Crystal; Theory; Remark; Activation barrier from the adsorbed reactant [eV]
surface reaction cyclo[C(C)CHCHCHCH](ads) → cyclo[C(C)CCHCHCH](ads) + H(ads) on Ru(0001); RPBE//rev-vdW-DF2; -; 0.91
CHCO* → CHC* + O* on Mo(321); rev-vdW-DF2; this method missed its lab check; 0.36